DFT results

Within r2SCAN, a neutral Va$_{Mg}$ center (next to 1 Ga, 10 Mg and 1 Zn) in Mg$_{6}$ZnGa [C2/m] (32-atom simulation cell, with respect to the elemental phases) is found to have a defect formation energy of 0.61 eV.
Within HSE06, a neutral Ga$_{Pt}$ center in Zr$_{4}$PtGa$_{3}$ [Pmm2] (32-atom simulation cell, with respect to the elemental phases) (remark: doubtful: it includes the strain energy of another functional's geometry) is found to have a defect formation energy of 1.01 eV.